1. clean Mo(110) surface, reaction MoOF4 → MoF4* + O* at a full inhibitor layer of aniline (bound by aniline → C6H6N* + ½ H2; 2.6 per nm²), 1.54 nm² surface unit cell: r2SCAN+rVV10 (remark: not checked against measurements) energy of the adsorbed products relative to the separated reactants -1.55 eV
2. α-cristobalite SiO2(101) with 2.4 OSiMe3 and 2.4 OH per nm², band of the antisymmetric Si-O stretch of O bonded to two Si (the higher in wavenumber of 2 such; one mode per cell), 1.6 nm² cell: r2SCAN+rVV10 (remark: one of several forms of this termination) mean length of the bonds involved in the stretch 1.622 Å, Cartesian force constant of the bonded pair projected onto the bond axis 25.5 eV/Å², band composition (share of the assigned motion) 79 %
3. AlN (wurtzite), La content 25% of all cation sites, adjacent basal planes filled in turn by La, Al₃₆La₁₂N₄₈ cell at its equilibrium lattice parameters: r2SCAN+rVV10 cell volume divided by the number of cation sites 25.22 Å3, lattice constant ratio (c/a) 1.678, average internal parameter u 0.3761
4. the aqueous cleavage of the Ge-F bond of [GeF5-F]²⁻ by acid hydrolysis with H3O⁺, 3 further explicit waters, etchant at 1 mol/L, dissociative path: LC-ωPBE-D3(BJ)/SMD//B3LYP-D4 (remark: this method missed its lab check) reactant-complex free energy at 25 °C, referenced to the free reactants 8.3 kJ/mol, Gibbs energy of the first transition state relative to the separated reactants (Ge-F breaks and H transfer, 25 °C) 70.0 kJ/mol, G_INT − ΣG(isolated reactants) at 25 °C for the bond-broken intermediate with the vacated site unoccupied 64.1 kJ/mol, ΔG of TS2 vs. separated reactants (Ge–O formation, 25 °C) 71.0 kJ/mol, Gibbs free energy of the product complex relative to the separated reactants at 25 °C 16.8 kJ/mol